We ran r2SCAN+rVV10 on the reaction P-O + H2 → P-H + H-O of one molecule with one P-O bond in P-doped silica glass (PSG, atomic P/Si = 1/8, Si₃₂P₄O₇₄ supercell) (in the pre-reaction complex at a representative 1.57 Å P–O bond, attacked P coordinated by 4 O, leaving O by 1 P and 1 Si at 153° to the bond) (remark: the glass is a bond-switching model) and found that its Bader charge on the attacked P atom is 3.78 e, its QTAIM charge of the leaving O atom is -1.61 e, its Bader charge on the attacking H atom of the molecule is 0.03 e and its Bader charge q(H) of the transferred atom is -0.02 e.